With r2SCAN+D3(BJ)-ATM, we obtain for MgZn2O3 (P3m1) a volume of 11.7 Å³/atom.
Calculations on WCrN2 (P3m1, #156) with PET-OMat-S (machine-learned potential) yield a volume of 9.4 Å³/atom.
Calculations on a 2D slab of Re3Te2Se2Br (P-1, #2) (1 layer) with DFT-PBE yield a theoretical smallest direct gap of 0.998 eV.
With DFT (LDA), we obtain for the (11-20) surface of BeSnAs2 (R3m, #160) (6.0 Å film) a work function of 5.45 eV.